According to DFT-LDA, the tetragonal yttrium boride YB₄ (100) surface (P4/mbm) (14.0 Å thick layer) has a surface energy of 2.9 J/m².